According to PBE, orthorhombic NaSbSTe (Pmm2, no. 25) (under 6 GPa) has a maximum first-shell Na–neighbour separation r_max of 2.902 angstrom and a (V − V_0)/V_0 of -12.89 %.
According to PBEsol, Co2PdPt (P21/m) (on the lattice of Co2PdNi) has a net magnetic moment μ of 1.02 μ_B/atom.
At the r2SCAN level, orthorhombic HgBe3S2Se2 (Pmm2, no. 25) (-2% (010) biaxial strain) shows an average electron effective mass of 0.31 m_0.
At the PBEsol level, B1 cesium chloride (+2% (001) biaxial strain) shows a calculated density of 3.290 g/cm³, a mean NN distance of 3.430 angstrom, a shortest Cs–neighbor distance in the first coordination shell of 3.430 angstrom, a maximum first-shell Cs–neighbour separation r_max of 3.519 angstrom and an ε_zz (z normal to the (001) plane) of -0.577 %. When unstrained CsCl (halite type, Fm-3m) is measured, the density is 3.23 g/cm³ (high-temperature phase).